First-principles data

clean monoclinic HfO2(001) slab, surface Hf atom (bonded to 4 O, and to O of the adsorbate; 0.8 Å below the adsorbate-free surface's top heavy atom) beside intact adsorbed acetic acid, adsorbate coverage of 0.95 per nm² | r²SCAN ΔSCF on r²SCAN+rVV10 geometries (remark: its lab check passed, but had no case like this; the surface is metastable, as it has a lower form; its calibration, in a metal, may not carry over; at best metastable, as a reacted form is lower; a bond of the surface opens; less sure for a transition metal in a compound) | core-level Hf 4f7/2 binding energy (from the vacuum level of the adsorbate-free surface, calibrated to one measured line): 21.94 eV
Si(100)-2×1 surface saturated with H–Si–Si–OH dimers, all oriented the same way within a row, Hf atom (bonded to 4 F, and to 2 O of the surface) of intact adsorbed HfF4, adsorbate coverage of 0.85 per nm² | HSE06 ΔSCF on r²SCAN+rVV10 geometries (remark: its lab check passed, but had no case like this; its calibration, in a metal, may not carry over; less sure, as electrons probably drifted into a level that the hole pulls down; less sure for a transition metal in a compound) | core-level Hf 4f7/2 binding energy (from the vacuum level of the adsorbate-free surface, calibrated to one measured line): 21.92 eV
(101) surface of α-cristobalite SiO2 with a single-silanol density of 4.9 nm⁻², Hf atom (in Cl2HHfSe; bonded to 2 Cl and Se, and to 2 O of the surface) of the adsorbed product of the step O-HfCl3* + H2Se → O-HfCl2(SeH)* + HCl (earlier: HfCl4 binds at O-H and loses Cl as HCl), adsorbate coverage of 0.61 per nm² | r²SCAN ΔSCF on r²SCAN+rVV10 geometries (remark: its lab check passed, but had no case like this; its calibration, in a metal, may not carry over; the product may have lower forms; less sure for a transition metal in a compound) | core-level Hf 4f7/2 binding energy (from the vacuum level of the adsorbate-free surface, calibrated to one measured line): 22.93 eV
Ge(100)-2×1 surface saturated with H–Ge–Ge–OH dimers, all oriented the same way within a row, Hf atom (in Cl3Hf; bonded to 3 Cl, and to 2 O of the surface) of the adsorbed product of the step O-H* + HfCl4 → O-HfCl3* + HCl, adsorbate coverage of 0.78 per nm² | r²SCAN ΔSCF on r²SCAN+rVV10 geometries (remark: its lab check passed, but had no case like this; its calibration, in a metal, may not carry over; the product may have lower forms; less sure, as electrons probably drifted into a level that the hole pulls down; less sure for a transition metal in a compound) | core-level Hf 4f7/2 binding energy (from the vacuum level of the adsorbate-free surface, calibrated to one measured line): 21.40 eV
β-Si3N4(0001) (6.0 NH2/nm², 6.0 NH/nm²), Hf atom (bonded to 4 I, and to N of the surface) of intact adsorbed HfI4, adsorbate coverage of 0.67 per nm² | HSE06 ΔSCF on r²SCAN+rVV10 geometries (remark: its lab check passed, but had no case like this; its calibration, in a metal, may not carry over; less sure, as electrons probably drifted into a level that the hole pulls down; less sure for a transition metal in a compound) | core-level Hf 4f7/2 binding energy (from the vacuum level of the adsorbate-free surface, calibrated to one measured line): 21.22 eV
bare C54-TiSi2(001), Hf atom (bonded to 4 Cl, and to 2 Si and 2 Ti of the surface) of intact adsorbed HfCl4, coverage 0.64 per nm² | r²SCAN ΔSCF on r²SCAN+rVV10 geometries (remark: its lab check passed, but had no case like this; the thin slab distorts; the surface is metastable, as it has a lower form; partly dissociated, with a bond stretched by over 18%; its calibration, in a metal, may not carry over; less sure for a transition metal in a compound) | core-level Hf 4f7/2 binding energy (from the Fermi level, calibrated to one measured line): 15.24 eV